Simulation summary

Calculations on a Ga atom (bonded to 4 O; 2.65 Å from the defect) at an O vacancy (charge +2; the missing O was bonded to 2 Ga and 1 Zn; nearest metals Zn at 1.9 Å, Ga at 2.1 Å, Ga at 2.7 Å, In at 3.6 Å and Ga at 3.8 Å) in amorphous InGaZnO4 with HSE06 on r2SCAN geometries (remark: such values missed their lab check; a learned potential made the glass; includes a lasting rearrangement of the glass) yield a C_Q(⁷¹Ga) of 26.0 MHz.